DFT results

1. β-Si3N4(0001) surface with 6.0 NH2 and 6.0 NH groups per nm², C atom (in C5H7O2, which has no bond to the surface; bonded to 3 H and C; one of 2 alike) of reacted acetylacetone (enol) (split into C5H7O2 (with no bond to the surface) and H (on N)), adsorbate coverage of 0.67 per nm²: PBEsol ΔSCF on r2SCAN+rVV10 geometries (remark: not checked against measurements; other products may be lower) core-level C 1s binding-energy shift (relative to C bonded to 3 H and C in gaseous Hacac, a mean over 2 such atoms) -2.12 eV
2. α-cristobalite SiO2(101) with 4.9 single silanols per nm², C atom (in C10H24N3O3W; bonded to 3 H and N) of the adsorbed product of the step O-W(NtBu)2(NMe2)* + O3 → O-W(NtBu)2(NMeCH2-OOOH)* (earlier: W(NtBu)2(NMe2)2 binds at O-H and loses NMe2 as HNMe2), coverage 0.61 per nm²: PBEsol ΔSCF on r2SCAN+rVV10 geometries (remark: not checked against measurements; the product may have lower forms) core-level C 1s binding-energy shift (relative to C bonded to 3 H and N in gaseous W(NtBu)2(NMe2)2) 0.34 eV
3. SiO2 on the {0001} faces of 4H-SiC, C atom (bonded to 3 Si at 1.79 to 1.80 Å; 2.4 Å from the defect's centre; 1.0 Å into the 4H-SiC from the interface at the Si face (0001) of 4H-SiC) at a Si vacancy with added 2 H (charge -1; spin moment 1 μB; 3.4 Å into the 4H-SiC from the interface at the Si face (0001) of 4H-SiC) in a stack: r2SCAN ΔSCF on HSE06 geometries (remark: atoms' shifts narrowly missed their lab check; one small model of the interface; the mean of any spin-split line) core-level C 1s binding-energy shift (relative to the same atom without the defect) -2.15 eV
4. pristine (010) facet of Pnma NiSi (smallest lattice constant b), C atom (bonded to H, O and 2 C) of intact adsorbed AlMe2(OiPr), adsorbate coverage of 0.44 per nm²: r2SCAN ΔSCF on r2SCAN+rVV10 geometries (remark: not checked against measurements; the thin slab distorts; the surface is metastable, as it has a lower form; at best metastable, as a reacted form is lower) core-level C 1s binding-energy shift (relative to C bonded to H, O and 2 C in gaseous AlMe2(OiPr), after adding the adsorbate-free surface's work function) -0.47 eV, initial-state part of the C 1s shift (relative to C bonded to H, O and 2 C in gaseous AlMe2(OiPr), after adding the adsorbate-free surface's work function) 1.62 eV, final-state (screening) part of the C 1s shift (relative to C bonded to H, O and 2 C in gaseous AlMe2(OiPr), after adding the adsorbate-free surface's work function) -2.09 eV